Simulation summary

When As(Al) in cubic ordered Ga₀.₂₅Al₀.₇₅P in P4̄3m (alloy with an ordered atomic arrangement) is calculated with DFT (r2SCAN), the Bader charge of the As atom (defect charge +2) is 0.28 e, the Bader charge of the As atom (defect charge +1) is 0.34 e and the Bader charge of the As atom (defect charge 0) is 0.39 e.